HfO$_{2}$ in Pca2$_{1}$, Si-vacancy pair (Si$_{Hf}$–v$_{O}$), charge -3, spin 1/2, on the O site with 3 Hf at a mean 2.10 Å, about C1 symmetry, nucleus: O with 3 Hf at 2.04 to 2.10 Å, 2.89 Å from the atom with the most spin by r²SCAN on HSE06 geometries (remark: the electron may be partly the host's own) => quadrupole coupling eQVzz/h of ¹⁷O 1.79 MHz, net spin on the atom (in its Voronoi cell) 0.037 electrons